LiGe$_2$ in No. 166, uniaxially strained by +2% along [0001]
functional: r2SCAN
lattice constant a: 3.919 Å
density: 4.193 g/cm³
mean distance to the nearest neighbour: 2.572 Å
mean transverse strain: -0.086 %

Cu$_2$MnGa in No. 225
functional: rVV10
net moment: 0.9 μB per atom

InAlPSb in No. 156
functional: BEEF-vdW
lowest optical phonon at the zone centre (negative if imaginary): 47.67 cm⁻¹

HfZrS$_2$Se$_2$ in No. 10
functional: LDA
remark: doubtful: it includes the strain energy of another functional's geometry
energy of formation: -1.5 eV per atom

Ir$_4$CoAl$_5$ in No. 123
functional: r2SCAN
reflectance at 589 nm: 48.04 %
refractive index at 589 nm: 2.905
extinction coefficient at 589 nm: 2.667
refractive index at 193 nm: 2.321
extinction coefficient at 193 nm: 1.322

BaRh$_2$S$_6$ in No. 162
functional: BLYP
remark: doubtful: it includes the strain energy of another functional's geometry
energy of formation: -0.5 eV per atom

GaBN2 in Aem2, at 1 GPa
functional: r2SCAN+rVV10
volume: 10 Å³ per atom

W2Mo2Se3Te5 in P3m1, -3% biaxial strain in the (0001) plane
functional: rev-vdW-DF2
volume: 22 Å³ per atom